Calculations on Cu on Ga's site next to a vacancy of As in zinc-blende GaAs (space group F-43m) (charge -1) with r2SCAN meta-GGA (remark: such values missed their lab check; one k-point can split like atoms by about 0.3 eV) yield an As 3d binding-energy shift from the defect-free crystal in the initial-state approximation (average of 3 atoms 2.9 Å from the defect center) of -0.71 eV, an As 3d binding-energy shift from the defect-free crystal in the initial-state approximation (average of 2 atoms 4.0 Å from the defect center) of -0.16 eV, an As 3d binding-energy shift from the defect-free crystal in the initial-state approximation (average of 2 atoms 4.2 Å from the defect center) of -0.28 eV and an As 3d binding-energy shift from the defect-free crystal in the initial-state approximation (average of 2 atoms 5.1 Å from the defect center) of -0.23 eV.

With r2SCAN meta-GGA, we obtain for the H<sub>i</sub>–O<sub>As</sub> pair in aluminium arsenide (charge 0) (remark: such values missed their lab check; one k-point can split like atoms by about 0.3 eV) an As 3d binding-energy shift from the defect-free crystal in the initial-state approximation (average of 2 atoms 3.5 Å from the defect center) of -0.01 eV, an arsenic 3d initial-state core-level shift (CLS) in binding energy with respect to the pristine crystal, for the one atom with the lower value among 2 inequivalent types 3.8 Å from the center of the defect of -0.10 eV, a mean As 3d BE shift vs. defect-free bulk in the initial-state approximation (2 atoms 3.8 Å from the defect centre, higher-valued of 2 groups at this distance) of 0.12 eV, an As 3d binding-energy shift from the defect-free crystal in the initial-state approximation (average of 2 atoms 3.9 Å from the defect center) of -0.07 eV, a defect-induced change in the 3d binding energy of one arsenic atom 4.0 Å from the center of the defect (initial-state model, relative to the perfect crystal) of 0.15 eV and a defect-induced change in the 3d binding energy of one arsenic atom 4.3 Å from the center of the defect (initial-state model, relative to the perfect crystal) of 0.08 eV.